Calculated properties

formula & symmetry & method & ratio of the second-greatest to the greatest of the three principal plasma energies & share of sunlight that a flat surface absorbs [%] & transmittance of daylight through a film 10 nm thick [%] & plasmonic quality −ε1/ε2 at 555 nm & reflectance at 555 nm [%] & contrast of the reflectance between polarisations at 555 nm [points] \\
\hline
CrAlB & Cmcm & r2SCAN meta-GGA & 0.75 & 50 & 19.7 & 0.00 & 50 & 3 \\